Computed values

Formula & Symmetry & Case & Functional & Remark & VBM depth below vacuum [eV] \\
\hline
(100) cotunnite PbCl$_{2}$ surface & - & 7.7 Å thick & DFT-PBEsol & - & 6.50 \\
2H-BaNiO3 & P63/mmc & (11-20) surface, 11.2 Å film & DFT-HSE06 & - & 6.29 \\
In4GaAs3Sb2 & R3m & (11-20) surface, 4.4 Å film & DFT (LDA) & - & 5.16 \\
BaBi$_{2}$O$_{4}$ & C2/m & two-dimensional structure, 2 ML & HISS+SOC & - & 5.80 \\
(11$\bar{2}$0) ordered AlP$_{0.5}$Sb$_{0.5}$ surface & R3m & 8.2 Å thick & BEEF-vdW & - & 5.35 \\
Mn$_{2}$GeO$_{4}$ & - & (010)-oriented film, thickness ≈ 14 Å, Zn substituted for the outermost Mn & DFT-HSE06 & - & 5.75 \\
Cd2ZnSe3 & P3m1 & (11-20) surface, 6.3 Å film & DFT-r2SCAN & - & 5.91 \\
(110) TiTa$_{2}$Se$_{4}$ surface & C2/m & 13.1 Å thick & DFT-HSE06 & - & 4.60 \\
(010) Pb$_{2}$CdSeTe$_{2}$ surface & Imm2 & 6.2 Å thick & DFT-r2SCAN & - & 4.68 \\
(100) BaSrCdAs$_{2}$ surface & Cmc2$_{1}$ & 9.0 Å thick & DFT-PBEsol & - & 3.70 \\
2H-CdI2 & P-3m1 & sheet, 4 layers & r2SCAN+rVV10 & - & 6.60 \\
(100) Al$_{2}$BP$_{3}$ surface & Imm2 & 3.6 Å thick & DFT-PBEsol & - & 5.84 \\
(010) ordered In$_{0.4}$Al$_{0.6}$P$_{0.8}$Sb$_{0.2}$ surface & Cm & 4.1 Å thick & HISS & - & 6.26 \\
(010) KH$_{2}$N surface & P2$_{1}$2$_{1}$2 & 10.5 Å thick & DFT-PBEsol & - & 3.04 \\
(010) ordered In$_{0.5}$Al$_{0.5}$P$_{0.5}$As$_{0.5}$ surface & Cm & 4.1 Å thick & sX-LDA & - & 6.03 \\
(11$\bar{2}$0) CdAl$_{4}$As$_{4}$Se surface & R3m & 8.1 Å thick & N12-SX & - & 5.76 \\
(11$\bar{2}$0) CsRbHCl surface & R3m & 9.1 Å thick & DFT (LDA) & - & 3.83 \\
FrCdP & P4/nmm & (100) surface, 11.2 Å film & HSEsol+SOC & - & 3.28 \\
ordered WS$_{1.5}$Te$_{0.5}$ & C2/m & two-dimensional structure, 3 ML & DFT (LDA) & doubtful & 5.32 \\
(11$\bar{2}$0) ordered Hg$_{0.2}$Zn$_{0.8}$S$_{0.2}$Te$_{0.8}$ surface & R3m & 6.4 Å thick & DFT (LDA) & - & 5.55 \\
(010) ordered In$_{0.6}$Ga$_{0.4}$As$_{0.2}$Sb$_{0.8}$ surface & Cm & 4.4 Å thick & DFT-PBEsol & - & 4.88 \\
Hf$_{2}$SnS$_{4}$Se$_{2}$ & Cm & two-dimensional structure, 1 ML & sX-LDA & doubtful & 6.73 \\
SrMg5P4 & P-3m1 & (11-20) surface, 6.3 Å film & HLE16 & - & 5.05 \\
PbO & P63mc & sheet, 1 layer & HISS & - & 5.59 \\
InGaSb2 & I-42d & (110) surface, 6.7 Å film & DFT-HSE06 & - & 4.96 \\
(11$\bar{2}$0) ZnMoN$_{2}$ surface & P6$_{3}$mc & 4.3 Å thick & DFT-r2SCAN & - & 4.76 \\
LiLaAg$_{2}$P$_{2}$ & - & (10$\bar{1}$0)-oriented film, about 15 Å thick, orientation given in the ordered crystal's axes, with copper in place of the outermost silver & AM05 & - & 3.11 \\
(010) ordered AgTe$_{0.5}$SSe$_{0.5}$ surface & Cmc2$_{1}$ & 12.6 Å thick & DFT-HSE06 & - & 6.17 \\
(100) RbKMgH$_{4}$ surface & I4mm & 4.1 Å thick & r2SCAN+rVV10 & - & 3.71 \\
(001) KFeCl$_{4}$ surface & P2$_{1}$/c & 4.9 Å thick & DFT (LDA) & - & 7.23 \\
PdSnSe$_{4}$ & C2/m & two-dimensional structure, 4 ML & rVV10 & - & 5.46 \\
(010) Ge$_{3}$Se$_{2}$Te surface & P2$_{1}$/m & 10.1 Å thick & DFT (LDA) & - & 4.82 \\